First-principles data

| formula | symmetry | method | volume [A^3/atom] |
|---|---|---|---|
| MnCrAs2 | Pmn21 | MACE-MPA-0 (machine-learned potential) | 15.1 |